DFT results

When SrLaNiRuO6 [Cm, monoclinic] is calculated with DFT-HSE06, the computed band gap is 2.64 eV.